First-principles data

Within LDA, hexagonal NiSb (remark: without LO-TO splitting) is found to have a highest phonon wavenumber at q = 0 (without LO–TO splitting) of 265 cm-1. AgCNSe in Pnnm was studied in GW (G0W0@HSE06), where its calculated band gap equals 3.72 eV.